Calculated properties

formula & symmetry & theory & G [GPa] & Young's modulus of elasticity [GPa] \\
\hline
SmYGe2 & Cmcm & r2SCAN & 53 & 130 \\
La$_8$Sc$_3$Al$_4$HfO$_{24}$ & P4/m, No. 83 & r2SCAN & 94 & 242 \\
Mo$_2$NiPt$_3$ & Pmmm, No. 47 & r2SCAN & 134 & 347 \\
ZnHfTeO$_6$ & P312, No. 149 & r2SCAN & 44 & 119 \\
YZrAs & P4/nmm, No. 129 & r2SCAN & 56 & 140 \\
NaTiTa$_2$N$_4$ & R$\bar{3}$m, No. 166 & r2SCAN & 122 & 303 \\
NaOH·H$_2$O & Pbca, No. 61 & r2SCAN & 8 & 21 \\
MgHf$_5$TiTaN$_{10}$ & Cm, No. 8 & r2SCAN & 109 & 275 \\
MgCuP & P-62m & PBEsol & 53 & 137 \\
MgIn$_2$HfSe$_4$ & P2/m, No. 10 & r²SCAN+rVV10 & 26 & 67 \\
FeTi$_6$GeO$_{16}$ & Pmmn, No. 59 & r²SCAN+U & 112 & 287 \\
Li$_2$MgNi$_3$O$_8$ & P6$_3$mc, No. 186 & r2SCAN & 72 & 184 \\